[r2SCAN+rVV10] ferroelectric Pca2_1 HfO₂(111) film sandwiched between Re(0001) electrodes under short-circuit conditions, 6 cation planes thick, hcp Re strained to fit the film, abrupt single-domain model, polarization counted from cubic fluorite, planes counted from the interface that the polarization points away from (remark: not checked against measurements): Bader charge averaged over the cations in cation plane 1 = 2.57 e, Bader charge averaged over the cations in cation plane 2 = 2.66 e, Bader charge averaged over the cations in cation plane 3 = 2.66 e, Bader charge averaged over the cations in cation plane 4 = 2.66 e, Bader charge averaged over the cations in cation plane 5 = 2.66 e, Bader charge averaged over the cations in cation plane 6 = 2.51 e